* RbAu [No. 221], +2.25% biaxial strain in the (001) plane, other dimensions held: PET-OMat-S (machine-learned potential) strain energy Es 3.207 meV atom⁻¹, mean in-plane stress σ∥ (positive = tensile) 0.598 GPa
* CoNiSe₂ [No. 164], +1% biaxial strain in the (0001) plane: PET-OMat-S (machine-learned potential) strain energy Es 1.610 meV atom⁻¹, mean in-plane stress σ∥ (positive = tensile) 1.710 GPa
* LaYTe₆ [No. 38], +1% biaxial strain in the (001) plane: DFT-LDA strain energy Es 3.025 meV atom⁻¹, mean in-plane stress σ∥ (positive = tensile) 1.463 GPa
* monoclinic Na₃ScF₆, +2% biaxial strain in the (001) plane: DFT (PBEsol) strain energy Es 2.252 meV atom⁻¹, mean in-plane stress σ∥ (positive = tensile) 1.744 GPa
* SiGe [No. 187], -1% uniaxial strain along [11-20]: Tersoff (force field) strain energy Es 0.969 meV atom⁻¹, σ (uniaxial, tension positive) -1.451 GPa
* β-Si₃N₄ [No. 176], +1.2% uniaxial strain along [11-20]: PET-OMat-S (machine-learned potential) strain energy Es 1.488 meV atom⁻¹, σ (uniaxial, tension positive) 3.785 GPa
* Cs₃RbCl₄ [No. 65], +2% uniaxial strain along [010], other dimensions held: DFT (PBE) strain energy Es 0.800 meV atom⁻¹, σ (uniaxial, tension positive) 0.662 GPa
* KMgH3 [Pm-3m], +1.5% biaxial strain in the (001) plane, other dimensions held: SevenNet-l3i5 (machine-learned potential) strain energy Es 1.489 meV atom⁻¹, mean in-plane stress σ∥ (positive = tensile) 1.183 GPa
* ZnSiN2 [P3m1], +1% uniaxial strain along [0001]: DFT (PBEsol) strain energy Es 1.127 meV atom⁻¹, σ (uniaxial, tension positive) 3.575 GPa
* Pt, +2.4% biaxial strain in the (111) plane, other dimensions held: MEAM (force field) strain energy Es 30.49 meV atom⁻¹, mean in-plane stress σ∥ (positive = tensile) 12.53 GPa
* MnFeNi2 [Pmm2], -1.2% uniaxial strain along [100]: MACE-MPA-0 (machine-learned potential) strain energy Es 1.076 meV atom⁻¹, σ (uniaxial, tension positive) -2.515 GPa
* Al2AsP [P-4m2], -0.5% uniaxial strain along [110]: r2SCAN meta-GGA strain energy Es 0.153 meV atom⁻¹, σ (uniaxial, tension positive) -0.430 GPa
* PdNb₂S₃Se₃, 2D sheet, +1.2% biaxial strain in its plane: PET-OMat-S (machine-learned potential) strain energy Es 2.740 meV atom⁻¹, mean in-plane 2D stress (positive = tensile) 1.040 N/m
* Ba₂FeNbO₆ [No. 38], -1.5% biaxial strain in the (001) plane: CHGNet 0.3.0 (machine-learned potential) strain energy Es 3.963 meV atom⁻¹, mean in-plane stress σ∥ (positive = tensile) -3.156 GPa
* CdZn2O3 [I-4m2], +1.5% biaxial strain in the (001) plane, other dimensions held: PET-MAD-S 1.6+D3(BJ) (machine-learned potential) strain energy Es 4.890 meV atom⁻¹, mean in-plane stress σ∥ (positive = tensile) 3.893 GPa
* MgSnCSe [R3m], -1.6% uniaxial strain along [11-20]: DFT (PBEsol) strain energy Es 1.204 meV atom⁻¹, σ (uniaxial, tension positive) -1.110 GPa
* Ge₁₃Si [No. 160], -3% biaxial strain in the (10-10) plane: r2SCAN meta-GGA strain energy Es 23.52 meV atom⁻¹, mean in-plane stress σ∥ (positive = tensile) -5.772 GPa
* Mg₃Hg₃Se₅S [No. 8], +1.5% biaxial strain in the (001) plane, other dimensions held: PET-OMat-S (machine-learned potential) strain energy Es 3.994 meV atom⁻¹, mean in-plane stress σ∥ (positive = tensile) 1.467 GPa
* CuAu-ordered InGaSb₂, +2% biaxial strain in the (001) plane: PET-OMAD-S+D3(BJ) (machine-learned potential) strain energy Es 4.511 meV atom⁻¹, mean in-plane stress σ∥ (positive = tensile) 1.119 GPa
* MgZnO2 [Pm], -0.5% biaxial strain in the (001) plane: rigid-ion Morse (force field) strain energy Es 0.553 meV atom⁻¹, mean in-plane stress σ∥ (positive = tensile) -1.906 GPa
* InAlSb2 [P-4m2], -2.25% biaxial strain in the (001) plane: DFT (PBE) strain energy Es 7.266 meV atom⁻¹, mean in-plane stress σ∥ (positive = tensile) -1.620 GPa
* Ba₂SrTi₃O₉ [No. 65], -1% biaxial strain in the (001) plane: MACE-MPA-0 (machine-learned potential) strain energy Es 2.659 meV atom⁻¹, mean in-plane stress σ∥ (positive = tensile) -3.387 GPa
* Ba₂YTaO₆ [No. 225], +1% uniaxial strain along [110]: PET-OMat-S (machine-learned potential) strain energy Es 0.906 meV atom⁻¹, σ (uniaxial, tension positive) 1.873 GPa
* greenockite (CdS), -0.8% uniaxial strain along [11-20]: WC strain energy Es 0.241 meV atom⁻¹, σ (uniaxial, tension positive) -0.394 GPa